Simulation summary

At the PBE+D3(BJ) level, Hg substituting for Si in SiAl7 (P4/mmm) (1 in 8) shows an average DOS within approximately ±0.4 eV of the Fermi level of 0.408 states/eV per atom. At the DFT-PBE level, a neutral Hf vacancy (V_Hf) (site 1 of 2) in Hf3ZrN4 (Cm) (40-atom cell, from the pure elements) shows an E_f of 3.48 eV. According to hybrid DFT (HSE06), WSeTe (P-6m2) has a theoretical largest gap near EF of 0.832 eV and a theoretical occupied-unoccupied gap of 0.832 eV. According to HSE06@PBE, a free-standing 2D crystal of 3R-MoS2 (R3m) (3 layers) (remark: doubtful) has an electron affinity (EA) of 3.83 eV. As measured, MoS2 (P63/mmc) has an electron affinity of 4 eV. According to DFT-PBEsol, the (1 0 0) TaNbO5 surface (Pmn21) (3.8 Å film) (remark: doubtful: it includes the strain energy of another functional's geometry) has an E_surf of 0.64 J/m^2. At the DFT (r2SCAN) level, substitutional Bi on the Ta site (Bi_Ta) in TiTaCN (R3m) (1 in 7) shows a lattice parameter a of 3.127 Å, a lattice parameter c of 15.29 Å, a mean dopant–neighbour distance over the 6 closest atoms of 2.355 Å and a volumetric strain based on volume per atom of 3.733 %. According to HSE06@PBE, the (1 1 0) SiSn surface (F-43m) (4.3 Å film, hydrogen-capped) has a theoretical bandgap of 2.55 eV. According to DFT-PBEsol, the (100) surface of FeCoAs2 (Pmn21) (10.2 Å film) (remark: doubtful) has an average DOS within approximately ±0.2 eV of the Fermi level of 0.898 states/eV per atom. At the DFT (r2SCAN) level, a (110) film of GaBi (about 11 Å thick) shows an ionization potential of 4.13 eV. At the DFT-PBEsol level, MgHgSeTe (R3m) shows a bulk modulus B0 of 43 GPa. At the DFT-PBEsol level, the (1 1 0) HfCoSi surface (F-43m) (6.1 Å film) shows an average DOS within approximately ±0.2 eV of the Fermi level of 0.896 states/eV per atom and a maximum local spin moment of 0.000 μB. At the HSE06@PBE level, the (0 1 0) BaSeS surface (Cc) (4.9 Å film) shows a theoretical Eg^dir of 2.764 eV. According to DFT-PBEsol, AgCuAl2 (Pmm2) has an average DOS within approximately ±0.4 eV of the Fermi level of 0.269 states/eV per atom. At the RPBE level, Ta2NbMo4 (Fmm2) shows an average DOS within approximately ±0.4 eV of the Fermi level of 0.667 states/eV per atom. At the DFT (LDA) level, a neutral Cu interstitial in Ge3Si7 (Cm) (30-atom cell, Si-rich) shows an E_f of 1.34 eV. At the DFT-PBE level, SnWO5 (Pmc21) shows a lattice parameter a of 3.770 Å, a length of lattice vector b of 6.204 Å, a lattice parameter c of 10.84 Å, a density of 5.010 g/cc, an average nearest-neighbor distance ⟨dNN⟩ of 1.886 Å and a mean separation ⟨d⟩ between tin and its 5 closest neighbors of 2.044 Å.